According to DFT (PBEsol), monoclinic Cu4Bi3SbS8 (#6) has an atomic volume of 20.9 Å³ per atom.

According to DFT (PBE), tetragonal RhPtAl2(110) (#123) (11.0 Å thick layer) has an electron work function of 4.80 eV.